calcium fluorotitanate (C2/m), (010) facet, 11.6 Å slab / DFT (PBEsol) / computed lowest direct bandgap 3.910 eV